Computed values

We ran HSE06 hybrid DFT on the orthorhombic Li2ZrO3(010) surface (Cmmm) (thickness t = 9.5 Å) and found that its γ_surf is 0.6 J/m^2.